* MnCrGeO₆ (110) surface in P4₂nm, terminated by 3 O, with Mn₂Cr₂Ge₂O₆ beneath, from the bulk band edges: r2SCAN+U ionisation energy 7.3 eV
* wurtzite gallium(III) nitride in P6₃mc, defect pair of an arsenic dopant on a nitrogen site and a zinc dopant on a gallium site: HSE (remark: As_N–Zn_Ga can rearrange into a lower defect; shallow levels aren't counted) lowest charge at which the defect is stable -1 e
* polar orthorhombic hafnia, Coᵢ migration, q=0, unpaired electrons: 1: r²SCAN (remark: this method missed its lab check) activation energy for migration along [0 0 1] 1.56 eV
* MgAl₂Se₄ in R3̄m, cobalt dopant on a magnesium site, defect formation energy minimized over growth conditions: r2SCAN+rVV10 with HSE06 band edges ΔE_f(q = +2) with the Fermi energy at the VBM -0.03 eV, ΔE_f(q = +1) with the Fermi energy at the VBM -0.36 eV, ΔE_f(q = 0) with the Fermi energy at the VBM 0.28 eV, ΔE_f(q = -1) with the Fermi energy at the VBM 2.23 eV
* monoclinic Ba₂BiSbO₆ (311̄) surface, O-terminated, with O and O beneath, from the bulk band edges: HSE ionisation energy 5.5 eV
* Y₃Pd₂Si₃ in Cmcm, dilute In impurity: r²SCAN (remark: it replaces Si; with a chemical potential of -1.31 eV for the replaced atom) impurity solution energy relative to its pure element -0.39 eV
* ScTi2N3 in Immm, (011) surface, ending in half a plane of Sc over N: r²SCAN direction-averaged surface stress (tensile positive) 1.6 N/m
* Ag2Zn0.75Fe0.25SiS4 in Pc, random alloy: r²SCAN mixing enthalpy 0.1 meV/atom, interaction parameter Ω 0.003 eV per shared site, net spin magnetic moment per atom 0.00 μB per atom, density 4.33 g/cm3, excess volume relative to Vegard's law 0.0 %
* Sc2VO4(AsO4) in I-4m2, neutral As vacancy, As-rich: r²SCAN unrelaxed defect formation energy 12.80 eV, ΔM_net 1 Bohr magnetons
* rock-salt neptunium monophosphide (100) surface, NpP-terminated, with NpP beneath: r²SCAN surface relaxation Δz of the outer Np atoms (relative to the slab center, outward positive) -0.08 angstrom, surface relaxation Δz of the outer P atoms (relative to the slab center, outward positive) 0.02 angstrom
* VAl₁₀ (100) surface in Fd3̄m, terminated by 4 Al, with Al beneath: r²SCAN workfunction 4.4 eV
* MgHg₂CdTe₄ in I4̄2m, vacant tellurium site: HSE (2+/0) level relative to the valence band maximum 0.86 eV, (2+/0) level's depth below the conduction band minimum 0.25 eV, (0/2-) level relative to the valence band maximum 1.08 eV, (0/2-) level's depth below the conduction band minimum 0.04 eV